reactant complex of the gas-phase oxidative addition Ru(PhEt) + SiHCl3 → RuH(SiCl3)(PhEt), triplet; PhEt: ethylbenzene | r2SCAN-D4//ωB97X-D3(BJ) (ωB97X-V for some structures) (remark: not checked against measurements) | enthalpy relative to the separated reactants at 298 K: -18.0 kJ/mol